DFT results

Compound; Space group; System; Theory; Near-Fermi-level density of states (DOS, window half-width ≈ 0.4 eV) [states/eV per atom]
Ti6Rh7Al16; Fm-3m; neutral Mg interstitial, 29-atom cell; HISS; 0.315
tetragonal MgY2AlN (magnesium yttrium aluminum nitride); P4/mmm, No. 123; neutral Mg-site vacancy, 30-site supercell; r2SCAN; 0.364